Compound	Symmetry	Case	Functional	Result
Mn2CoAl2B2	Cmmm	Cu substituting for Co, 1 in 5	GGA-PBEsol	lattice constant a 2.856 Å; lattice constant b 16.73 Å; lattice constant c 2.817 Å; mean distance from the doped site to its 8 nearest neighbours 2.464 Å; change in volume per atom 0.689 %
Ru$_{6}$Co$_{8}$CuAg	No. 1	-	HSE06	theoretical band gap 0.00 eV